Simulation summary

When sodium tetraiodoindate (NaInI4) (P2_1/c) is calculated with r2SCAN+rVV10 shifted to the HSE06 gap, the absorption threshold for vertical transitions at α = 1 μm⁻¹ is 3.34 eV, the calculated excess of the optical onset over the energy gap is 0.07 eV, the absorption threshold for vertical transitions at α = 10 μm⁻¹ is 3.71 eV, the absorption coefficient at 589 nm from direct transitions is 0.00 per μm and the limiting efficiency of a 0.5-micrometre-thick solar cell based on the direct absorption spectrum is 2.1 %.
We ran r2SCAN shifted to the HSE06 gap on Ca2NbN3 (Cmc21) and found that its absorption threshold for vertical transitions at α = 1 μm⁻¹ is 4.02 eV, its calculated excess of the optical onset over the energy gap is 0.15 eV, its absorption threshold for vertical transitions at α = 10 μm⁻¹ is 4.25 eV, its absorption coefficient at 589 nm from direct transitions is 0.00 per μm and its limiting efficiency of a 0.5-micrometre-thick solar cell based on the direct absorption spectrum is 0.0 %.
When C2H3Cl3 (P21/c) is calculated with r2SCAN+rVV10 shifted to the HSE06 gap, the absorption threshold for vertical transitions at α = 1 μm⁻¹ is 6.71 eV, the calculated excess of the optical onset over the energy gap is 0.10 eV, the absorption threshold for vertical transitions at α = 10 μm⁻¹ is 6.93 eV, the absorption coefficient at 589 nm from direct transitions is 0.00 per μm and the limiting efficiency of a 0.5-micrometre-thick solar cell based on the direct absorption spectrum is 0.0 %.
We ran r2SCAN+rVV10 shifted to the HSE06 gap on C5H4ClNO3S (P2_1/c) and found that its absorption threshold for vertical transitions at α = 1 μm⁻¹ is 4.47 eV, its calculated excess of the optical onset over the energy gap is 0.19 eV, its absorption threshold for vertical transitions at α = 10 μm⁻¹ is 5.03 eV, its absorption coefficient at 589 nm from direct transitions is 0.00 per μm and its limiting efficiency of a 0.5-micrometre-thick solar cell based on the direct absorption spectrum is 0.0 %.
When Cs3BaCd2Cl9 (P-3m1) is calculated with r2SCAN+rVV10 shifted to the HSE06 gap, the absorption threshold for vertical transitions at α = 1 μm⁻¹ is 5.07 eV, the calculated excess of the optical onset over the energy gap is 0.44 eV, the absorption threshold for vertical transitions at α = 10 μm⁻¹ is 5.68 eV, the absorption coefficient at 589 nm from direct transitions is 0.00 per μm and the limiting efficiency of a 0.5-micrometre-thick solar cell based on the direct absorption spectrum is 0.0 %.
We ran r2SCAN+rVV10 shifted to the HSE06 gap on Ca2GeI6 (P-31m) and found that its absorption threshold for vertical transitions at α = 1 μm⁻¹ is 3.75 eV, its calculated excess of the optical onset over the energy gap is 0.00 eV, its absorption threshold for vertical transitions at α = 10 μm⁻¹ is 3.83 eV, its absorption coefficient at 589 nm from direct transitions is 0.00 per μm and its limiting efficiency of a 0.5-micrometre-thick solar cell based on the direct absorption spectrum is 0.4 %.
We ran r2SCAN+rVV10 shifted to the HSE06 gap on ReSbO2F8 (P2_1/c) and found that its absorption threshold for vertical transitions at α = 1 μm⁻¹ is 5.65 eV, its calculated excess of the optical onset over the energy gap is 0.02 eV, its absorption threshold for vertical transitions at α = 10 μm⁻¹ is 5.78 eV, its absorption coefficient at 589 nm from direct transitions is 0.00 per μm and its limiting efficiency of a 0.5-micrometre-thick solar cell based on the direct absorption spectrum is 0.0 %.
When K2MgZrMo4O16 (C2/m) is calculated with r2SCAN shifted to the HSE06 gap, the absorption threshold for vertical transitions at α = 1 μm⁻¹ is 4.99 eV, the calculated excess of the optical onset over the energy gap is 0.36 eV, the absorption threshold for vertical transitions at α = 10 μm⁻¹ is 5.44 eV, the absorption coefficient at 589 nm from direct transitions is 0.00 per μm and the limiting efficiency of a 0.5-micrometre-thick solar cell based on the direct absorption spectrum is 0.0 %.
When Rb4H2IBr (P2/m) is calculated with r2SCAN+rVV10 shifted to the HSE06 gap, the absorption threshold for vertical transitions at α = 1 μm⁻¹ is 4.56 eV, the calculated excess of the optical onset over the energy gap is 0.25 eV, the absorption threshold for vertical transitions at α = 10 μm⁻¹ is 4.81 eV, the absorption coefficient at 589 nm from direct transitions is 0.00 per μm and the limiting efficiency of a 0.5-micrometre-thick solar cell based on the direct absorption spectrum is 0.0 %.
When C15H12N2O6 (P-1) is calculated with r2SCAN+rVV10 shifted to the HSE06 gap, the absorption threshold for vertical transitions at α = 1 μm⁻¹ is 4.05 eV, the calculated excess of the optical onset over the energy gap is 0.18 eV, the absorption threshold for vertical transitions at α = 10 μm⁻¹ is 4.51 eV, the absorption coefficient at 589 nm from direct transitions is 0.00 per μm and the limiting efficiency of a 0.5-micrometre-thick solar cell based on the direct absorption spectrum is 0.0 %.
We ran r2SCAN shifted to the HSE06 gap on Al4GeS7 (Pmn2_1) and found that its absorption threshold for vertical transitions at α = 1 μm⁻¹ is 3.78 eV, its calculated excess of the optical onset over the energy gap is 0.13 eV, its absorption threshold for vertical transitions at α = 10 μm⁻¹ is 3.95 eV, its absorption coefficient at 589 nm from direct transitions is 0.00 per μm and its limiting efficiency of a 0.5-micrometre-thick solar cell based on the direct absorption spectrum is 0.4 %.
When KBiBeF6 (P2_1/m) is calculated with r2SCAN shifted to the HSE06 gap, the absorption threshold for vertical transitions at α = 1 μm⁻¹ is 7.04 eV, the calculated excess of the optical onset over the energy gap is 0.11 eV, the absorption threshold for vertical transitions at α = 10 μm⁻¹ is 7.05 eV, the absorption coefficient at 589 nm from direct transitions is 0.00 per μm and the limiting efficiency of a 0.5-micrometre-thick solar cell based on the direct absorption spectrum is 0.0 %.